Calculated properties

Formula & Space group & System & Functional & Remark & Result \\
\hline
ZrMoO$_{4}$ (100) & Cmmm, orthorhombic & 13.4 Å film & PBEsol & - & specific surface energy 1.05 J/m² \\
Hf₄NbVGe₄ & P4/m & - & mBEEF & - & heat of formation -0.67 eV/atom \\
KNbO$_{3}$ & P4mm, tetragonal & Sb substituting for Nb (Sb$_{\mathrm{Nb}}$), 25% Sb & HSE06 & - & computed maximum gap around the Fermi energy 3.708 eV; computed E$_{gap}$ (HOMO-LUMO) 3.708 eV \\
FePt4Ni4 & I4/mmm & - & mBEEF & doubtful: it includes the strain energy of another functional's geometry & heat of formation -0.23 eV/atom \\
BaMg2AgGe & I4mm & neutral Ge vacancy, 25-atom cell, from the pure elements & vdW-DF-cx & doubtful: it includes the strain energy of another functional's geometry & formation energy 2.04 eV \\
MgZnGeO$_{4}$ & Cm, monoclinic & - & rigid-ion Morse (force field) & - & volume 12.0 Å3/atom \\
GeSb2Se4 & R3m & sheet, 1 layer & HSE03 & doubtful & ionization potential 5.78 eV \\
RbTlI2 & R3m & (11-20) surface, 14.7 Å film & HISS & - & computed bandgap energy 3.91 eV \\